krypton in P6_3/mmc, #194, at 2 gigapascals by TPSS → computed band gap E_g 7.95 eV [measured: Kr (solid, Fm-3m) at ambient pressure: band gap 11.7 eV (20 K, optical absorption)]
ordered In0.5Al0.5N in R3m, #160, +3% biaxial strain parallel to (10-10), zero out-of-plane strain by r2SCAN → energy difference ΔE with respect to the unstrained lattice 27.95 meV/atom, mean in-plane stress σ_∥ (positive = tensile) 11.01 GPa
Nb2Ta3 in C2/m by SevenNet-0 (machine-learned potential) (remark: without LO-TO splitting) → ω_max(Γ) 139 cm-1
niobium monosulfide in P-6m2, #187 by r2SCAN (remark: without LO-TO splitting) → ω_max(Γ) 366 cm-1
ordered Ti0.5Hf0.5S2 in P-6m2, #187 by MS-B86bl (remark: doubtful: it includes the strain energy of another functional's geometry) → formation energy per atom -1.19 eV per atom
Cu3BiS4 in I-42m, on the lattice of Cu3SbS4 by LDA → density of states N(E) averaged over approximately E_F ± 0.2 eV 0.568 states/eV per atom
hafnium tungstate in P-3m1, #164, biaxially strained by +0.8% in the (0001) plane by HSE06+D3 → cell volume per atom 16.7 Å3/atom
ordered InAs0.5P0.25Sb0.25 in I-4, #82, biaxially strained by +1% in the (001) plane by HSE06 → cell volume per atom 29.5 Å3/atom